Simulation summary

Within r²SCAN, Li5AuO4 (#12) is found to have a formation enthalpy of -1.66 eV/atom.
Sc3Sn (#221) was studied in r²SCAN, where its magnetic moment equals 0.67 μB per atom.
KBaMnO3 (#11) was studied in r2SCAN+U, where its magnetic moment equals 0.00 μB per atom.
Within r2SCAN+rVV10, Sr3CaO4 (Pm-3m) is found to have a ρ of 4.69 g/cm3, an energy relative to competing phases of 38 meV atom⁻¹ and an E_coh of 5.49 eV/atom.
LaAu2 (#74) was studied in PBE, where its volume per atom equals 24.5 Å³/atom.
Within HSE06, Li3AlO3 (#162) is found to have a theoretical band gap Eg of 6.34 eV.
Within r2SCAN+rVV10, VP2O7 (#43) is found to have a theoretical smallest direct gap of 1.92 eV.
Within r2SCAN+D4, Se2IBr2Cl (#146) is found to have a magnetic moment of 0.00 μB per atom.
Within HSE06, La2Mg3Bi4 (#164) is found to have a theoretical band gap Eg of 0.53 eV.
ScMgAl (#189) was studied in PBE, where its magnetic moment equals 0.00 μB per atom.
K2FeO3 (#63) was studied in r2SCAN+U, where its formation enthalpy equals -1.60 eV/atom.
Within PBE, LiSrAs (#129) is found to have a theoretical smallest direct gap of 0.87 eV.
Within r2SCAN+U, CsMoF3 (P4/mmm) is found to have a volume per atom of 19.2 Å³/atom.
TiVSi (#129) was studied in PBE, where its formation enthalpy equals -0.67 eV/atom.
La2Rh2Cd (#127) was studied in r²SCAN, where its ρ equals 8.50 g/cm3, its energy relative to competing phases equals 51 meV atom⁻¹, its E_coh equals 4.63 eV/atom and its D(EF) equals 0.66 per eV per atom.
Within r²SCAN, stannite-type CFTSe is found to have a volume per atom of 23.0 Å³/atom.